| formula | symmetry | case | theory | remark | result |
|---|---|---|---|---|---|
| NbSi2 | P6222 | dissolved V, rich limits set by the pure elements or spontaneous vacancies, ignoring other compounds | RPBE on r2SCAN geometries | the same calculation in r2SCAN missed its lab check; this route is in doubt | activation energy for Nb-vacancy-mediated diffusion at equilibrium under Nb-rich conditions, referenced to the most stable site 8.20 eV; activation energy for Nb-vacancy-mediated diffusion at equilibrium under Si-rich conditions, referenced to the most stable site 6.62 eV |
| gaseous Hf(C2H5)2F2 | - | - | ωB97X-D3(BJ) | - | total dipole moment 1.62 D |
| (Ca, W)-codoped t-ZrO₂ (P42/nmc) with dopants on 3.12% and 3.12% of cation sites, respectively | - | fully relaxed Zr₃₀CaWO₆₄ supercell, one special quasi-random structure | r2SCAN+rVV10 | not checked against measurements | shortest pseudocubic lattice parameter 5.087 Å; intermediate pseudo-cubic cell parameter 5.097 Å; longest pseudocubic axis 5.205 Å |
| (001)-oriented polar orthorhombic HfO₂ (space group Pca2_1) between short-circuited titanium-terminated TiN(111) electrodes | - | 8 cation planes thick, rock-salt TiN strained to fit the film, abrupt single-domain model, polarization counted from cubic fluorite, with 1 O added for each outermost cation at its top interface, polarized toward the top interface | RPBE on r2SCAN+rVV10 geometries | not checked against measurements; includes any change in the interface's reconstruction | energy relative to the stoichiometric interface (O₂ reference at 0 K, uncorrected) -4.55 eV per O added |
| bare TiSi₂ (001) substrate (C54 phase) | - | surface Ti atom (bonded to 7 Si, and to F of the adsorbate; 0.1 Å above the adsorbate-free surface's top heavy atom) beside reacted SF4 (split into S (on Si and Ti), 3 × F (on Ti) and F (on Si and Ti)), at a coverage of 0.64/nm² | r2SCAN+rVV10 | the thin slab distorts; the surface is metastable, as it has a lower form; other products may be lower | shortest Ti–Si bond 2.65 Å; longest Ti–Si bond length 2.90 Å; interatomic distance of the Ti-F bond (substrate to adsorbate) 1.80 Å |
| Al4Sb3As | P-43m | Ga on Al's site, an ordered alloy, in the growth that favours it most, with chemical potentials relative to the elements of 0 eV for Ga and -0.06 eV for Al | r2SCAN+rVV10 with HSE06 band edges | not checked against measurements | formation energy in the 0 charge state with the Fermi level at the valence band maximum 0.09 eV; energy of defect formation with the Fermi level at the gap centre 0.09 eV |
| the aqueous cleavage of the Ge-O bond of Ge(GeH3)(OH)2-OGeH3 (a cluster model of germanium's native oxide) by H3PO4 | - | 3 further explicit waters, etchant at 1 mol/L, associative path | r2SCAN-D4/SMD//B3LYP-D4 | this method missed its lab check | Gibbs free energy of activation ΔG‡ at 25 °C for the greatest climb from the reactants or any previously reached minimum 41.1 kJ/mol; log10 of the per-bond transition state theory rate in s⁻¹ at 25 °C in 1 M etchant 5.6 |
| bilayer of a-HfO₂ on top of a-In₂O₃ | - | O vacancy with 2 La in place of 2 Hf beside it (charge +2; 1.5 Å into the amorphous HfO2 from the interface; nearest its centre are La at 1.7 Å, La at 1.7 Å and O at 2.1 Å) in a stack | PBEsol on HSE06 geometries | atoms' shifts narrowly missed their lab check; one small model of the interface; includes a wider rearrangement of the stack | initial-state O 1s BE shift due to the defect for the atom with the lower of 2 distinct values 3.8 Å from its center -0.09 eV; initial-state O 1s core-level shift (CLS) in binding energy due to the defect for a single atom at 3.8 Å from its centre (higher in value of 2 inequivalent sites there) 0.32 eV; defect-induced initial-state ΔE_B(In 3d) for one atom at a distance of 3.8 Å from the defect center 0.54 eV; defect-induced initial-state ΔE_B(O 1s) for one atom at a distance of 3.9 Å from the defect center 2.80 eV; defect-induced initial-state ΔE_B(Hf 4f) for one atom at a distance of 3.9 Å from the defect center 0.73 eV; defect-induced initial-state ΔE_B(Hf 4f) for one atom at a distance of 4.0 Å from the defect center -0.05 eV |
| alpha-alumina | R3̄c | Mg–Ge complex (Mg_{Al}–Ge_{Al}), ground-state structure at each charge state q | DFT-r2SCAN | not checked against measurements | relaxation volume in charge state 0 5.3 Å3; formation energy sensitivity to equibiaxial tensile strain in the (001) plane for the defect with charge 0, ∂E_form/∂ε -145 meV/%; strain derivative of the defect formation energy under uniaxial tension along [100], charge state 0 -51 meV/% |
| TiF₄ on F-precovered (17.5 nm⁻²) Al-terminated γ-TiAl(110) | - | surface cell area 1.37 nm² | r2SCAN+rVV10//rev-vdW-DF2 | the same calculation in rev-vdW-DF2 missed its lab check on clean surfaces; the surface itself rearranges; the layer rearranges into a lower form than its reference; an adsorbed state may be short-lived; the layer has a lower arrangement that the search missed; the search may have missed a lower arrangement of the layer; may include a further rebuilding of the surface; the slab's lower magnetic state isn't used; it binds differently on the clean surface | adsorption energy difference from the bare surface (positive if weaker) 2.46 eV |
| Co at the Σ3(112)[11̄0] symmetric tilt GB in fcc Ir | - | substitutional at Ir site, 1.38 solute atoms/nm² | r2SCAN + Landauer transport | this method missed its lab check on pure metals' clean boundaries; what a magnetic solute adds depends strongly on the functional; may not be converged | spin-up specific resistance 1.31 fΩ m²; spin-down specific resistance 1.22 fΩ m² |
| bare, unpassivated (101) surface of the anatase polymorph of TiO₂ | - | C atom (bonded to 3 H and C) of intact adsorbed EtSH, at a coverage of 0.86/nm² | r2SCAN ΔSCF on r2SCAN+rVV10 geometries | not checked against measurements | C 1s core-level shift (CLS) with respect to carbon bonded to 3 H and one C in the free ethanethiol molecule -0.49 eV; initial-state part of the C 1s shift (relative to C bonded to 3 H and C in gaseous EtSH) 0.63 eV; final-state (screening) part of the C 1s shift (relative to C bonded to 3 H and C in gaseous EtSH) -1.12 eV |
| clean Co(0001) | - | surface Co atom (bonded to 9 Co, and to O of the adsorbate; 0.2 Å above the adsorbate-free surface's top heavy atom) beside intact adsorbed BuOH, at a coverage of 1.19/nm² | PBEsol ΔSCF on r2SCAN+rVV10 geometries | its lab check passed, but had no case like this; about the mean of a spin-split line | Co 2p3/2 chemical shift referenced to the substrate's own Co 2p3/2 line -0.14 eV |
| 4H-silicon carbide | - | P–Mg complex (P_{C}–Mg_{Si}), on the quasi-cubic site of C and the quasi-cubic site of Si, net spin 2 μB at charge +1 and 1 μB at charge 0 | HISS | the spin is unsure; from an extrapolated curve; such barriers missed their lab check, and real ones can be far lower | hole capture barrier E_b (classical, CCD, initial charge state q = 0) 0.04 eV |
| silicon-rich amorphous SiN:H network in which H makes up 13% of the atoms (Si₅₂N₅₆H₁₆ cell) | - | one triplet O2 molecule, lowest-energy interstitial site of one cell, centre 2.36 Å from the nearest pristine host atom, shortest contact with the host O···H 2.46 Å | rev-vdW-DF2 on r2SCAN+rVV10 geometries | not checked against measurements; the glass is a bond-switching model; the search can miss sites where the gas takes an electron or reacts | E_sol (vs. free gas, < 0 if bound) -0.24 eV |
| gas-phase reaction HfF(OMe)3 → HfF(OMe)2 + OMe | - | - | a collision-limit estimate on r2SCAN-D4//PBE0-D3(BJ) | not checked against measurements | log10 of the upper-bound first-order rate constant (s⁻¹) in the high-pressure limit at 200 °C -31.9; log10 of the upper-bound first-order rate constant (s⁻¹) in the high-pressure limit at 300 °C -22.9; log10 of the upper-bound first-order rate constant (s⁻¹) in the high-pressure limit at 400 °C -16.5 |
| amorphous oxide of Ga and Zn in the atomic ratio 1:1 | - | O atom (bonded to 2 Ga and 1 Zn; to 3 Ga without the defect; 3.37 Å from the defect) at an O vacancy (charge +2; the missing O was bonded to 1 Ga and 2 Zn; nearest metals Zn at 2.5 Å, Zn at 2.5 Å, Ga at 2.8 Å, Ga at 3.1 Å and Ga at 3.4 Å) | HSE06 on r2SCAN geometries | such values missed their lab check; a learned potential made the glass; includes a lasting rearrangement of the glass | ¹⁷O C_Q 4.77 MHz |
| α-quartz silica | P3₂21 | vacancy–S complex (V_{Si}–S_{O}), +1 charge state, S = 1/2, symmetry close to C1 | r2SCAN on HSE06 geometries | this charge is never the stable one | total spin population on the O atoms 0.45 electrons; total spin population on the S atoms 0.53 electrons; total spin population on the Si atoms 0.01 electrons |
| amorphous InGaZnO4 | - | O atom (bonded to 2 In, 1 Ga and 1 Zn; 2.74 Å from the defect) at an O vacancy (charge +2; the missing O was bonded to 2 In and 2 Ga; nearest metals In at 2.2 Å, Ga at 2.3 Å, Ga at 2.4 Å, In at 2.7 Å and Ga at 3.3 Å) | HSE06 on r2SCAN geometries | such values missed their lab check; a learned potential made the glass | ¹⁷O C_Q 1.35 MHz |
| amorphous 5:1:6 indium-gallium-zinc oxide | - | O atom (bonded to 3 In and 1 Zn; 2.63 Å from the defect) at an O vacancy holding two H (charge +2; as one H on metal and a hydroxyl; the missing O was bonded to 4 Zn; nearest metals Zn at 1.9 Å, Zn at 1.9 Å, Zn at 2.0 Å, Zn at 2.0 Å and Ga at 3.6 Å) | HSE06 on r2SCAN geometries | such values missed their lab check; a learned potential made the glass | ¹⁷O C_Q 4.28 MHz |
| SiI2OH adsorbed on Si-terminated Mo5Si3(110) | - | - | optB88-vdW//rev-vdW-DF2 | the same calculation in rev-vdW-DF2 missed its lab check; some starts fell apart, so it may be short-lived | formation energy w.r.t. H₂O(g) + SiH₄(g) + HI(g) + H₂(g) -3.89 eV |
| ruthenium | P6₃/mmc | ordered substitutional alloy with Ag occupying 1/16 of the Ru sites, cell formula Ru₁₅Ag, SG P6̄m2, charge 0, tensile axis [0001], other σ_ij = 0 | DFT-r2SCAN | run without spin, though a magnetic state lies lower at the highest stress | transverse strain ε_[21̄1̄0] under an applied tensile strain of 12.5% -2.4 %; transverse strain ε_[21̄1̄0] under an applied tensile strain of 15% -2.8 %; transverse strain ε_[21̄1̄0] under an applied tensile strain of 17.5% -3.2 %; transverse strain ε_[21̄1̄0] under an applied tensile strain of 20% -3.6 % |
| Ru₂Al₃ | I4/mmm | Os₂Al₃ prototype, fully relaxed shear in the (110)[11̄0] slip system | DFT-r2SCAN | - | true shear stress at a shear strain of 1.4% 1.54 GPa; true shear stress at a shear strain of 3.5% 3.86 GPa; true shear stress at a shear strain of 7% 7.72 GPa; true shear stress at a shear strain of 10.5% 11.4 GPa; true shear stress at a shear strain of 14% 14.5 GPa; true shear stress at a shear strain of 17.5% 16.8 GPa |
| HfSiO4 | I41/amd | interstitial Zn | r2SCAN with HSE06 band edges | a lower state may be missing; the host's gap may be too narrow | (2-/0) defect level above the top of the valence band 5.96 eV; (2-/0) defect level below the bottom of the conduction band 1.28 eV |